We ran r2SCAN+rVV10 on K2LiLuCl6 (Fm-3m, no. 225) and found that its E_above_hull is 22 meV/atom, its cohesion energy is 4.01 eV per atom and its density is 3.06 g cm⁻³.